Simulation summary

Compound & Space group & System & Theory & Remark & Result \\
\hline
Zr3NiRhPdAl3 & P-6 & (10-10) surface, ending in half a plane of Al over ZrNiAl, Al and Rh and, on the other side, ending in half a plane of Al over Pd & DFT-r2SCAN & - & average surface energy of the two slab faces 2.07 J m⁻²; isotropic part of the mean tensile surface stress 1.2 N/m \\
C$_4$H$_2$Cl$_2$N$_4$O$_2$ & C2/c, no. 15 & nitrogen-site vacancy, Wyckoff position 8f (0.15, 0.16, 0.02), chemical potentials set by the host's decomposition products & r2SCAN+rVV10 with HSE06 band edges & further charges may be stable & defect formation energy ΔH$_D$,q (q = +1, E$_F$ = E$_V$) -0.53 eV; defect formation energy ΔH$_D$,q (q = -1, E$_F$ = E$_V$) 4.46 eV \\